First-principles data

formula & symmetry & method & result \\
\hline
NaLiLu$_2$F$_8$ & Cmcm & HSE & calculated minimum direct band gap 9.54 eV; calculated band gap with SOC 9.48 eV; calculated E$_g$^dir (with SOC) 9.48 eV \\
AgAuSe & Cmcm & r²SCAN & calculated minimum direct band gap 0.68 eV; calculated band gap with SOC 0.62 eV \\
NaLiThF6 & P42nm & HSE & calculated minimum direct band gap 8.90 eV; calculated band gap with SOC 8.63 eV; calculated E$_g$^dir (with SOC) 8.63 eV \\
NaSc₅Te₈ & C2/m, monoclinic & r2SCAN+rVV10 & calculated minimum direct band gap 0.73 eV; calculated band gap with SOC 0.33 eV \\
Rb$_3$K$_2$PuO$_6$ & C2/m & HSE & calculated minimum direct band gap 3.54 eV \\
KMnBr$_4$ & P$\bar{1}$ & HSE & calculated minimum direct band gap 1.43 eV \\
CaLaFeTiO$_6$ & Pc & HSE & calculated minimum direct band gap 3.53 eV \\
CsSeS & P-1 & HSE & calculated minimum direct band gap 1.79 eV; calculated band gap with SOC 1.64 eV \\
Y2MnS4 & Fd-3m & HSE & calculated minimum direct band gap 2.53 eV \\
K$_3$LiZn$_2$H$_8$ & P$\bar{3}$m1 & HSE & calculated minimum direct band gap 5.50 eV; calculated band gap with SOC 5.13 eV \\
CaBi2O4 & C2/c & HSE & calculated minimum direct band gap 3.72 eV; calculated band gap with SOC 3.56 eV; calculated E$_g$^dir (with SOC) 3.62 eV \\
SrLaAgSe$_3$ & Pnma & r2SCAN+rVV10 & calculated minimum direct band gap 1.75 eV \\
NaLiLa$_2$S$_4$ & Imma & r²SCAN & calculated minimum direct band gap 2.70 eV \\
Rh$_2$TeO$_6$ & P4$_2$/mnm & HSE & calculated minimum direct band gap 1.71 eV; calculated band gap with SOC 1.50 eV; calculated E$_g$^dir (with SOC) 1.75 eV \\
Hg3CrO2F6 & C2/m & HSE & calculated minimum direct band gap 2.52 eV; calculated band gap with SOC 2.47 eV \\
Cs$_2$SF$_6$ & P$\bar{3}$m1 & HSE & calculated minimum direct band gap 5.27 eV; calculated band gap with SOC 4.96 eV \\
Al$_2$Np$_2$O$_5$ & P4/mmm & r2SCAN+U & calculated minimum direct band gap 1.42 eV; calculated band gap with SOC 1.12 eV \\
InTeBr & P2$_1$/c & HSE & calculated minimum direct band gap 2.52 eV; calculated band gap with SOC 2.36 eV; calculated E$_g$^dir (with SOC) 2.36 eV \\
C$_{10}$H$_{15}$Br$_2$Cl$_3$O & P2$_1$ & HSE & calculated minimum direct band gap 5.32 eV; calculated band gap with SOC 5.26 eV \\
SiH$_2$Cl$_6$ & C2/c & HSE & calculated minimum direct band gap 7.06 eV; calculated band gap with SOC 7.01 eV \\
Ba₃AlBi₃ & Cmce, orthorhombic & HSE & calculated minimum direct band gap 0.76 eV; calculated band gap with SOC 0.19 eV; calculated E$_g$^dir (with SOC) 0.19 eV \\
InGaF$_6$ & P$\bar{3}$1c & HSE & calculated minimum direct band gap 7.00 eV; calculated band gap with SOC 6.89 eV \\
K$_3$CrRh$_2$Se$_6$ & C2/m & r²SCAN & calculated minimum direct band gap 1.37 eV \\
RbSnI$_2$Br & P2$_1$/m & r2SCAN+rVV10 & calculated minimum direct band gap 2.79 eV; calculated band gap with SOC 2.63 eV \\